| Formula | Symmetry | System | Functional | Softest optical mode frequency at q = 0 (negative if unstable) [cm^-1] |
|---|---|---|---|---|
| L12 VRh3 | - | -2.4% strain applied along the [001] axis | r²SCAN | 127.6 |
| MgLa2TlN | No. 123 | - | AM05 | 55.88 |